[PBE] AlCo₂Cu₂ (I4/mmm, No. 139): electronic density of states near the Fermi level (within about 0.2 eV) = 0.983 states/eV per atom, spin polarization around the Fermi energy = -62.34 %, max. atomic spin moment m_s = 0.694 Bohr magnetons
[WC] hcp Ir (P63/mmc), (10-10) surface, 9.5 Å film: electronic density of states near the Fermi level (within about 0.2 eV) = 1.191 states/eV per atom